[r2SCAN] orthorhombic Y₂PSe in Cmcm: lattice constant a = 4.002 Å, lattice constant b = 6.924 Å, lattice constant c = 13.67 Å, density = 5.047 g/cm³, mean distance to the nearest neighbour = 2.821 Å, mean distance from Se to its 6 nearest neighbours = 2.986 Å
[r2SCAN] cubic PtAg₃ in Pm3̄m: lattice constant a = 4.054 Å, density = 12.92 g/cm³, mean distance to the nearest neighbour = 2.867 Å, mean distance from Pt to its 12 nearest neighbours = 2.867 Å